Simulation summary

| compound | space group | functional | tuned short-range Fock exchange fraction α [%] | ⟨r²⟩ − ⟨r⟩² of the Wannier function used for tuning [Å²] |
|---|---|---|---|---|
| SnBr3 | R-3 | an optimally tuned hybrid (PBE-based) | 37.3 | 1.67 |
| LiBaPO4 | P63 | an optimally tuned hybrid (PBE-based) | 35.4 | 1.96 |
| potassium hexachlorotantalate(V) | I-4 | an optimally tuned hybrid (PBE-based) | 42.5 | 1.41 |
| LiLu5S8 | C2/m | an optimally tuned hybrid (PBE-based) | 32.0 | 2.23 |